When the reaction Zn-O + NH3 → Zn-NH2 + H-O of one molecule with one Zn-O bond in a-InGaZnO4 (at one 1.97 Å bond picked for a low transition state, with the attacked Zn bonded to 5 O, and the leaving O to 2 Zn, 1 Ga and 1 In at angles of 91°, 104° and 148° to the bond, at the transition state) is calculated with r2SCAN+rVV10 (remark: a learned potential made the glass; other bonds change too; the attacked bond doesn't fully break; a higher saddle may lie on the way), the imaginary wavenumber with the rest of the glass held still is 101 cm-1, the distance from the attacked Zn to the leaving O is 2.13 Å, the distance from the attacked Zn to the molecule's N is 2.40 Å, the distance from the molecule's N to the transferred H is 2.01 Å and the distance from the leaving O to the transferred H is 0.98 Å.

When the reaction Se-Se + H2 → Se-H + H-Se of one molecule with one Se-Se bond in a-As2Se3 (at one 2.37 Å bond picked as typical, with the attacked Se bonded to 1 Se and 1 As, and the leaving Se to 1 Se and 1 As at an angle of 101° to the bond, at the transition state) is calculated with r2SCAN+rVV10 (remark: a learned potential made the glass; other bonds change too), the imaginary wavenumber with the rest of the glass held still is 214 cm-1, the distance from the attacked Se to the leaving Se is 3.89 Å, the distance from the attacked Se to the molecule's attacking H is 2.02 Å, the distance from the molecule's attacking H to the transferred H is 0.83 Å and the distance from the leaving Se to the transferred H is 1.98 Å.

When the reaction Ge-Ge + H2 → Ge-H + H-Ge of one molecule with one Ge-Ge bond in a-GeSe (activated complex, typical 2.72 Å Ge–Ge bond, attacked Ge bonded to 2 Se and 1 Ge, the Ge that leaves bonded to 2 Se and 2 Ge at 114°, 115° and 127° to the bond) is calculated with r2SCAN+rVV10 (remark: a learned potential made the glass), the imaginary wavenumber with the rest of the glass held still is 361 cm-1, the distance from the attacked Ge to the leaving Ge is 3.61 Å, the distance from the attacked Ge to the molecule's attacking H is 1.82 Å, the distance from the molecule's attacking H to the transferred H is 1.05 Å and the distance from the leaving Ge to the transferred H is 1.69 Å.